According to r²SCAN+SOC, neutral H in an interstitial position in WTiSn2S8 (space group C2/m, no. 12) (24-atom cell, from the pure elements) (remark: doubtful: it includes the strain energy of another functional's geometry) has a defect formation enthalpy ΔHf of 2.6 eV.

According to rVV10, a Si dopant on an As site in AsSBr (space group P2_1/m, no. 11) (1 in 8) has a calculated max. energy gap near EF of 0.716 eV and a calculated highest occupied to lowest unoccupied eigenvalue gap of 0.195 eV. When undoped AsSBr (phase not stated) is measured, the band gap is 2.5 eV (thermal gap from conductivity, conductivity versus temperature).